Calculated properties

We ran r2SCAN+U on NiCs4O2Br3 in C2/m, monoclinic and found that its E_f is -1.66 eV per atom.

We ran PBE0 on dipotassium magnesium dicarbonate in Cm, monoclinic and found that its E_f is -1.92 eV per atom.

When EuAu2 in P6/mmm is calculated with GGA-PBE, the E_f is -0.77 eV per atom.

When BaMgNH in P4/nmm is calculated with r²SCAN, the E_f is -0.68 eV per atom.

We ran r²SCAN on Li3MgOsO5 in C2/c and found that its E_f is -2.01 eV per atom.

We ran GGA-PBE on alpha-phosphorus(V) nitride in C2/c, monoclinic and found that its E_f is -0.26 eV per atom. Experiment gives P3N5 (phase not stated) a formation enthalpy of -71.4 kcal/mol (relative to white phosphorus).

We ran r²SCAN on NbKSe3 in Pna2_1, orthorhombic and found that its E_f is -1.10 eV per atom.

We ran r²SCAN on WNb2K2O9 in P2_1/m, monoclinic and found that its E_f is -2.60 eV per atom.

We ran r²SCAN on Nb2Mn3Fe in Ama2 and found that its E_f is -0.02 eV per atom.

We ran r2SCAN+rVV10 on AgBi2SbO6 in R3 and found that its E_f is -1.25 eV per atom.

We ran r2SCAN+rVV10 on monoclinic ferroelectric tin hexathiohypodiphosphate and found that its E_f is -0.43 eV per atom.

We ran r²SCAN on Sn2Ru in I4/mcm, tetragonal and found that its E_f is -0.09 eV per atom.

We ran GGA-PBE on CrLa2BaTe5 in I4/mcm, tetragonal and found that its E_f is -1.23 eV per atom.

When MoMgO3 in Cc, monoclinic is calculated with r2SCAN+U, the E_f is -2.39 eV per atom.

When Na2Cu4S3 in C2/m is calculated with GGA-PBE, the E_f is -0.51 eV per atom.

We ran r²SCAN on TiCuSn in P63/mmc and found that its E_f is -0.22 eV per atom.